Calculated properties

formula; space group; theory; theoretical maximum gap around the Fermi energy [eV]; theoretical ε(lowest unoccupied) − ε(highest occupied) [eV]
Ge₇S₂SeTe₄; #8; HSEsol; 0.340; 0.340